Formula  Symmetry  Case  Method  Remark  Result  measured
B3 aluminum phosphide  -  -  GFN1-xTB (tight binding)  -  Vickers hardness (empirical model) 5.742 GPa; aggregate compressional wave velocity VP 7.349 km/s; polycrystalline transverse sound velocity 4.122 km/s; elastic Debye temperature θD 491.1 K  microindentation hardness = 5.5 GPa, Debye temperature = 687 K (300 K)
Ge9C  R3m  -  PET-MAD-S 1.6 (machine-learned potential)  -  elastic modulus C44 41.80 GPa; ν (Hill average) 0.245; Vickers hardness (empirical model) 6.860 GPa; aggregate compressional wave velocity VP 5.014 km/s; polycrystalline transverse sound velocity 2.914 km/s; elastic Debye temperature θD 350.8 K  -
hexagonal zirconium nitride  P6_3/mmc  (0001) in-plane biaxial strain of -4.5%, no out-of-plane cell relaxation  PBEsol  -  average nearest-neighbour interatomic distance 2.213 Å; minimum distance from N to its nearest neighbors 2.213 Å; maximum distance from N to its first-shell neighbors 2.213 Å  -
Co8Ge5Si3  R3  -  PBE  -  density of states N(E) averaged over approximately EF ± 0.4 eV 0.469 states/eV per atom  -
ScSbSeTe2  -  sheet, +1% biaxial strain in its plane  PBEsol  doubtful  electron affinity 4.13 eV  -
GeSi3O8  P3  -1.6% uniaxial strain along [0001]  HSE06+D3(BJ)  -  computed lowest direct bandgap 6.662 eV  -
Cs2AuAlI6  P4/mmm  -  PET-OMAD-S (machine-learned potential)  -  average volume per atom 37.3 Å3/atom  -
tetragonal SrCaAl2O6  P4/mmm  -  PBEsol  -  density of states N(E) averaged over approximately EF ± 0.2 eV 0.635 states/eV per atom  -
trigonal TaMoS2Se2  P3m1  -  optB88-vdW  doubtful: it includes the strain energy of another functional's geometry  formation energy per atom -0.91 eV/atom  -
cubic Zr3Cu2Zn  Fd-3m  P = 6 GPa  PBEsol  -  average volume per atom 16.1 Å3/atom  -
beta-quartz silica  -  +1% biaxial strain parallel to (0001)  PET-OMat-S (machine-learned potential)  -  wavenumber of the lowest-lying optical phonon at the Brillouin zone centre (negative if imaginary) -37.48 cm⁻¹  -
monoclinic ZnCdW2O8  P2  uniaxially strained by +0.8% along [100]  r2SCAN  -  strain-induced change in total energy 0.350 meV/atom; stress along the uniaxial loading direction (positive for tension) 1.103 GPa  -